Calculated properties

Zr2Pd2N (P-3m1), (01-11) surface; DFT-r2SCAN; vacuum work function: 3.61 eV
rhombohedral scandium(III) telluride (Sc2Te3) (R-3, No. 148); DFT-r2SCAN; calculated smallest direct gap: 0.68 eV
AlTaN2 (P63/mmc); DFT-HSE06; volume: 9.3 A^3/atom
tetragonal MgZn4Te5 (I-4, No. 82); DD-RSH-CAM with spin-orbit coupling; calculated Eg^dir − Eg (DD-RSH-CAM): 0.00 eV